Simulation summary

When NaNbO3 (Pbcm) is measured, the band gap is 3.4 eV (photoconductivity). When the sodium niobium oxide NaNbO₃ in Pnma is calculated with HSE06, the computed band gap Eg is 3.44 eV.
When the nickel zinc germanide Ni₂ZnGe₃ in R3m is calculated with r2SCAN, the heat of formation is -0.16 eV per atom.